compound, space group, case, theory, result, experimental value
ordered Ge₀.₇₅Si₀.₂₅, No. 115, +1.5% [001] uniaxial strain, DFT (PBEsol), elastic strain energy 1.552 meV/atom; uniaxial stress (tension positive) 1.528 GPa, -
Sr2PtSe, R-3m, -, PET-MAD-S 1.6+D3(BJ) (machine-learned potential), min. optical phonon freq. at Γ (imag. as negative) 80.54 cm^-1, -
Heusler GaMnCo₂, -, -, LAK, "near-Fermi-level density of states (DOS, window half-width ≈ 0.2 eV) 0.901 states/eV per atom; mean Fermi speed 2.840 10⁵ m/s; spin polarization near the Fermi level -48.41 %; largest atomic spin magnetic moment 3.153 Bohr magnetons", "ordered moment = 3 μB (L21, for Mn)"
Pt₂MoSe₄Te₂, No. 12, -, r²SCAN+rVV10, formation energy -0.3 eV atom⁻¹, -
ordered Mg₀.₅Zn₀.₅SiSb₁.₅P₀.₅, No. 1, -1.6% [001] uniaxial strain, r2SCAN meta-GGA, elastic strain energy 1.806 meV/atom; uniaxial stress (tension positive) -1.364 GPa, -
ScZrGe4, F-43m, -, MACE-MPA-0 (machine-learned potential), atomic volume 19 Å^3/atom, -
SnSrSe₂, No. 166, -, HSE06 hybrid DFT, calculated bandgap energy 1.6 eV, -
Ti6AgSn, P-6m2, -, PET-OMat-S (machine-learned potential), min. optical phonon freq. at Γ (imag. as negative) 112.5 cm^-1, -